Computed values

At the r²SCAN+DMFT at 600 K with a fixed double counting level, Mn6Si2B (P-62m) (double counting: fixed, kelvin: 600) shows a DMFT magnetic-ion character of the band-edge states (lesser of the two edge values, 0 if there is no gap or a broad band defines it) of 0.00 %.

According to r²SCAN+DMFT at 600 K, Ba3Ru2O7 (I4/mmm) (double counting: following, kelvin: 600) has a DMFT magnetic-ion character of the band-edge states (lesser of the two edge values, 0 if there is no gap or a broad band defines it) of 0.00 %.

According to PBEsol+DMFT at 600 K, iron tungsten nitride (FeWN2) (#194) (double counting: following, kelvin: 600) has a DMFT magnetic-ion character of the band-edge states (lesser of the two edge values, 0 if there is no gap or a broad band defines it) of 68 %.

According to r²SCAN+DMFT at 600 K with a fixed double counting, Hf2Re3Mn intermetallic (#194) (double counting: fixed, kelvin: 600) has a DMFT magnetic-ion character of the band-edge states (lesser of the two edge values, 0 if there is no gap or a broad band defines it) of 0.00 %.

According to r²SCAN+DMFT at 600 K with J = 0.95 eV and a fixed double counting, manganese vanadium germanide (Mn2VGe) (#225) (j: 0.95, double counting: fixed, kelvin: 600) has a DMFT magnetic-ion character of the band-edge states (lesser of the two edge values, 0 if there is no gap or a broad band defines it) of 0.00 %.

At the r²SCAN+DMFT at 600 K with a fixed double counting level, Mn3N (P6322) (double counting: fixed, kelvin: 600) shows a DMFT magnetic-ion character of the band-edge states (lesser of the two edge values, 0 if there is no gap or a broad band defines it) of 0.00 %.

At the r²SCAN+DMFT at 600 K with a fixed double counting level, diiron silicide (Fe2Si) (#164) (double counting: fixed, kelvin: 600) shows a DMFT magnetic-ion character of the band-edge states (lesser of the two edge values, 0 if there is no gap or a broad band defines it) of 0.00 %.

According to r²SCAN+DMFT at 600 K with a fixed double counting, Co8Ni3 intermetallic (#12) (double counting: fixed, kelvin: 600) has a DMFT magnetic-ion character of the band-edge states (lesser of the two edge values, 0 if there is no gap or a broad band defines it) of 0.00 %.

At the r²SCAN+DMFT at 600 K with a fixed double counting level, NiRh14 intermetallic (#136) (double counting: fixed, kelvin: 600) shows a DMFT magnetic-ion character of the band-edge states (lesser of the two edge values, 0 if there is no gap or a broad band defines it) of 0.00 %.

At the r²SCAN+DMFT at 600 K with a fixed double counting level, tau-manganese aluminum (#123) (double counting: fixed, kelvin: 600) shows a DMFT magnetic-ion character of the band-edge states (lesser of the two edge values, 0 if there is no gap or a broad band defines it) of 0.00 %.

At the r²SCAN+DMFT at 600 K level, Ba2CaOsO6 (Fm-3m) (double counting: following, kelvin: 600) shows a DMFT magnetic-ion character of the band-edge states (lesser of the two edge values, 0 if there is no gap or a broad band defines it) of 0.00 %.

According to r²SCAN+DMFT at 600 K with a fixed double counting, scandium iron telluride (Sc6FeTe2) (#189) (double counting: fixed, kelvin: 600) has a DMFT magnetic-ion character of the band-edge states (lesser of the two edge values, 0 if there is no gap or a broad band defines it) of 0.00 %.